formula; system; theory; remark; mean H-Ir ICOHP (added H bonded to 1 Ir) [eV]; mean H-Ir bond order ICOBI (added H bonded to 1 Ir)
Ir(111) slab, initially bare, with H surface coverage of 7.9 atoms per square nanometre; surface area of 0.76 nm² per cell; r²SCAN+rVV10; from a provisional projection; -3.77; 0.63